{"formula": "Cs₃TaO₄", "sg": "No. 121", "case": "(100) surface plane, 15.3 Å thin film", "xc": "r2SCAN+D3(BJ)-ATM", "CBM depth below vacuum [eV]": 1.57}
{"formula": "Pt₃Cu", "sg": "No. 166", "case": "(101̄0) surface plane, 6.3 Å thin film", "xc": "DFT-PBEsol", "DOS within ~0.2 eV of EF [states/eV per atom]": 1.356}